H interstitial in amorphous In-Al-Zn-O (In:Al:Zn = 3:1:2) (154-atom supercell, sample 2, E_F at the CBM, referenced to ½H2) was studied in r2SCAN (remark: a learned potential made the glass; not checked against measurements), where its E_f at the most stable site (q = +1) equals -1.36 eV and its minimum E_form over sites (q = -1, non-hydride structures omitted at q = -1) equals 0.71 eV. Within HISS, an O vacancy in amorphous In-Ga-Zn oxide (In:Ga:Zn = 2:1:3) (162-atom sample no. 7, Fermi level at the conduction band minimum, against ½O2) (remark: a learned potential made the glass; not checked against measurements) is found to have an E_f at the most stable site (q = +2) of 2.96 eV. H interstitial in amorphous In-W-Zn-O (In:W:Zn = 3:1:2) (155-atom supercell, sample 1, E_F at the CBM, referenced to ½H2) was studied in HSE06 (remark: a learned potential made the glass; not checked against measurements), where its E_f at the most stable site (q = +1) equals -0.51 eV and its minimum E_form over sites (q = -1, non-hydride structures omitted at q = -1) equals 0.17 eV. Within HSE06, H interstitial in amorphous In-Hf-Zn-O (In:Hf:Zn = 3:1:2) (mean over samples, Fermi level at the conduction band minimum, against ½H2) (remark: a learned potential made the glass; not checked against measurements) is found to have an E_f at the most stable site (q = +1) of -0.88 eV and a minimum E_form over sites (q = -1, non-hydride structures omitted at q = -1) of 0.39 eV. Within HISS, oxygen vacancy in amorphous indium–zinc oxide (In:Zn atomic ratio 1:2) (156-atom supercell, sample 5, E_F at the CBM, referenced to ½O2) (remark: a learned potential made the glass; not checked against measurements) is found to have an E_f at the most stable site (q = +2) of 2.38 eV. Within HSE06 (relaxed in HSE06), hydrogen interstitial (H_i) in amorphous Sn-Zn oxide with Sn:Zn = 1:1 (155-atom supercell, sample 5, E_F at the CBM, referenced to ½H2) (remark: a learned potential made the glass; not checked against measurements) is found to have an E_f at the most stable site (q = +1) of -1.09 eV and a minimum E_form over sites (q = -1, non-hydride structures omitted at q = -1) of 0.74 eV. Within HSE06 (relaxed in HSE06), H interstitial in amorphous In-Si-Zn-O (In:Si:Zn = 3:1:2) (145-atom supercell, sample 5, E_F at the CBM, referenced to ½H2) (remark: a learned potential made the glass; not checked against measurements; includes a lasting rearrangement of the glass) is found to have a minimum formation energy across sites in the -1 charge state (O–H configuration with two electrons trapped nearby) of -0.44 eV.